DFT results

Compound  Symmetry  Theory  Directionally averaged hole effective mass (harmonic mean) [m0]  Arithmetic mean of the Voigt and Reuss shear moduli [GPa]  E_VRH [GPa]  Elastic modulus C11 [GPa]  Elastic modulus C12 [GPa]
CsRbH2I4  I422, #97  WC  0.881  4.81  12.28  16.48  8.94